Ag₅MgSr [I4̄m2], +1.5% uniaxial strain parallel to [001] by PET-OMAD-S (machine-learned potential) -> E(ε) − E(0) 1.431 meV per atom, axial stress under uniaxial loading (tensile positive) 1.492 GPa
Sc₂RbCl₇ [Cmmm], (001)-plane biaxial strain: +3%, cell clamped out of plane by GGA-PBEsol -> E(ε) − E(0) 13.74 meV per atom, direction-averaged in-plane stress σip (positive for tension) 2.644 GPa
Ga₄AsPSb₂ [I4̄], uniaxial [100] strain of +1.5%, laterally clamped by GGA-PBEsol -> E(ε) − E(0) 1.697 meV per atom, axial stress under uniaxial loading (tensile positive) 1.462 GPa
MgCaSe₂ [P4/mmm], (100) plane strained biaxially by -0.5% by r²SCAN -> E(ε) − E(0) 0.483 meV per atom, direction-averaged in-plane stress σip (positive for tension) -0.616 GPa
SiC [Imm2], (100) plane strained biaxially by +1.6% by PET-OMat-S (machine-learned potential) -> E(ε) − E(0) 8.515 meV per atom, direction-averaged in-plane stress σip (positive for tension) 7.663 GPa
NbBiBa₂O₆ [R3̄], (0001) plane strained biaxially by +2% by r²SCAN+D3(BJ)-ATM -> E(ε) − E(0) 9.190 meV per atom, direction-averaged in-plane stress σip (positive for tension) 4.663 GPa
Li4AgCl5 [R3m], +2% uniaxial strain along [1-100] by r²SCAN+D4 -> E(ε) − E(0) 0.521 meV per atom, axial stress under uniaxial loading (tensile positive) 0.401 GPa
Ag₅YBa₂S₆ [C2/m], (010) plane strained biaxially by -0.5% by GGA-PBEsol -> E(ε) − E(0) 0.393 meV per atom, direction-averaged in-plane stress σip (positive for tension) -0.572 GPa
Cu₃Pt₂ [R3̄m], (0001) plane strained biaxially by +1.2% by MEAM (force field) -> E(ε) − E(0) 3.431 meV per atom, direction-averaged in-plane stress σip (positive for tension) 3.296 GPa
Ga₃InN₄ [R3m], shear strain of +1.5% between the [11̄00] and [112̄0] directions by GFN1-xTB (tight binding) -> E(ε) − E(0) 0.477 meV per atom, stress in shear 0.739 GPa
beta-As₂Te₃, (0001) plane strained biaxially by -1.6% by r²SCAN+D3(BJ) -> E(ε) − E(0) 4.447 meV per atom, direction-averaged in-plane stress σip (positive for tension) -1.627 GPa
CdI2-type VI₂, -1.5% uniaxial strain parallel to [11̄00] by MACE-MPA-0+D3(BJ) (machine-learned potential) -> E(ε) − E(0) 1.369 meV per atom, axial stress under uniaxial loading (tensile positive) -0.902 GPa
In₂Ba₂O₅ [Ima2], (001) plane strained biaxially by +1% by GGA-PBEsol -> E(ε) − E(0) 1.865 meV per atom, direction-averaged in-plane stress σip (positive for tension) 1.758 GPa
hexagonal BN, shear strain of +4.5% between the [0001] and [11̄00] directions by LDA -> E(ε) − E(0) 0.355 meV per atom, stress in shear 0.284 GPa
AlCuCOCl₄ [P1̄], uniaxial [100] strain of +1%, laterally clamped by r²SCAN+D4 -> E(ε) − E(0) 0.131 meV per atom, axial stress under uniaxial loading (tensile positive) 0.175 GPa
MgZrIrIn [F-43m], -3% uniaxial strain along [110] by r²SCAN -> E(ε) − E(0) 7.083 meV per atom, axial stress under uniaxial loading (tensile positive) -4.107 GPa
Nb4N5 [I4/m], +0.8% biaxial strain in the (001) plane by PET-MAD-S 1.6 (machine-learned potential) -> E(ε) − E(0) 2.357 meV per atom, direction-averaged in-plane stress σip (positive for tension) 4.045 GPa
SrBaTe₂ [R3̄m], uniaxial [112̄0] strain of +3%, laterally clamped by r²SCAN -> E(ε) − E(0) 6.211 meV per atom, axial stress under uniaxial loading (tensile positive) 1.582 GPa
VAlO₄ [F4̄3m], (001)-plane biaxial strain: +2%, cell clamped out of plane by r²SCAN -> E(ε) − E(0) 10.95 meV per atom, direction-averaged in-plane stress σip (positive for tension) 4.032 GPa
HfCu₂Rb₂S₄ [C222], uniaxial [001] strain of +3%, laterally clamped by r²SCAN+SOC -> E(ε) − E(0) 4.931 meV per atom, axial stress under uniaxial loading (tensile positive) 2.105 GPa
BeCu2BrCl3 [Cm], -2.4% biaxial strain in the (010) plane, other dimensions held by GGA-PBEsol -> E(ε) − E(0) 5.976 meV per atom, direction-averaged in-plane stress σip (positive for tension) -2.059 GPa
Zr₂HfS₂Se₄ [P3m1], (0001) plane strained biaxially by +0.75% by r²SCAN+D3(BJ) -> E(ε) − E(0) 1.288 meV per atom, direction-averaged in-plane stress σip (positive for tension) 1.106 GPa
Sr2OIBr [Ima2], -1.5% biaxial strain in the (100) plane by r²SCAN+SOC -> E(ε) − E(0) 1.948 meV per atom, direction-averaged in-plane stress σip (positive for tension) -0.735 GPa
Zn₄S₂SeTe [Pm], +0.8% uniaxial strain parallel to [100] by Stillinger-Weber (force field) -> E(ε) − E(0) 0.487 meV per atom, axial stress under uniaxial loading (tensile positive) 0.869 GPa